First-principles data

an isolated neutral Cs–Os atom pair (lowest-lying state found, unrestricted orbitals) was studied in scalar-relativistic r2SCAN, where its expectation value of S² at a separation of 1.5 Å equals 0.76, its expectation value of S² at a separation of 1.6 Å equals 0.75, its expectation value of S² at a separation of 1.8 Å equals 0.75, its expectation value of S² at a separation of 2 Å equals 0.76, its expectation value of S² at a separation of 2.2 Å equals 3.81 and its expectation value of S² at a separation of 2.4 Å equals 3.81.
Within scalar-relativistic r2SCAN, an isolated neutral C–Cu atom pair (lowest-lying state found, unrestricted orbitals) is found to have an expectation value of S² at a separation of 0.4 Å of 0.76, an expectation value of S² at a separation of 0.45 Å of 0.76, an expectation value of S² at a separation of 0.5 Å of 3.76, an expectation value of S² at a separation of 0.6 Å of 3.75, an expectation value of S² at a separation of 0.7 Å of 3.75 and an expectation value of S² at a separation of 0.8 Å of 3.75.
Within scalar-relativistic r2SCAN, an isolated neutral Ne–La atom pair (lowest-lying state found, unrestricted orbitals) is found to have an expectation value of S² at a separation of 3 Å of 3.75.
an isolated neutral O–Cu atom pair (lowest-lying state found, unrestricted orbitals) was studied in scalar-relativistic r2SCAN, where its expectation value of S² at a separation of 1.5 Å equals 0.76.